crystal & case & theory & remark & result \\
\hline
interstitial O in amorphous In-Ga oxide (In:Ga = 1:2) & at a site where it rests at charge 0 as a peroxide ion, with O bonded to Ga at 1.95 Å, In at 2.31 Å, In at 2.54 Å, and O bonded to In at 2.19 Å, In at 2.22 Å, In at 2.49 Å, Fermi level at the conduction band minimum, against ½O2 & HSE06 (relaxed in HSE06) & a learned potential made the glass; not checked against measurements, and a related check on crystals missed; one site in one model & E$_{form}$, charge state 0 1.08 eV; E$_{form}$, charge state -1 -0.43 eV; E$_{form}$, charge state -2 -1.81 eV \\
cyclo[CH(SiCl)CHCHCHCH] adsorbed on Si-terminated NbSi2(10-12) & - & rev-vdW-DF2 & this method missed its lab check & formation energy relative to HCl(g), SiH$_4$(g), CH$_4$(g) and H$_2$(g) 3.70 eV \\
N_O in amorphous In-Ga-Zn-O (In:Ga:Zn = 2:2:1) & O site, d(O–Ga) = 1.86, 1.92 Å and d(O–In) = 2.17 Å in the pristine structure, E$_F$ = E$_{CBM}$, chemical potentials from ½N$_2$ and ½O$_2$ & r²SCAN & a learned potential made the glass; not checked against measurements, and a related check on crystals missed; a single hole may be bound too weakly; one site in one model & E$_{form}$, charge state 0 4.53 eV \\
Si$_2$ adspecies on the Al termination of Al$_3$Ta(110) & - & rev-vdW-DF2 & this method missed its lab check & formation energy referenced to gas-phase SiH$_4$ and H$_2$ 0.03 eV \\